DFT results

[r²SCAN] c-BN, point defect Fe(B), net charge: -2, number of unpaired electrons: 3: direction-independent on-site spring constant k of iron = 27.1 eV/Å²
[PBEsol] monoclinic HfO2, point defect Fe(i), net charge: +2, number of unpaired electrons: 2 (remark: sensitive to a small gap between the defect's levels): on-site IFC of Fe (softest axis) = 7.5 eV/Å², intermediate principal value of the onsite force-constant tensor Φii of the iron atom = 30.7 eV/Å², on-site force constant of Fe along the stiffest direction = 34.3 eV/Å²